Computed values

[r²SCAN on r²SCAN+rVV10 geometries] bare Rh(111), surface Rh atom (bonded to 9 Rh, and to C of the adsorbate; 0.1 Å above the adsorbate-free surface's top heavy atom; one of 3 alike) beside reacted Co(CO)3(NO) (split into C2CoNO3 (on Rh) and CO (on Rh)), coverage 1.01 per nm² (remark: other products may be lower): net Bader charge of the rhodium atom in the ground state = 0.05 e, q_Bader(Rh) with the core hole (hole charge included) = -0.07 e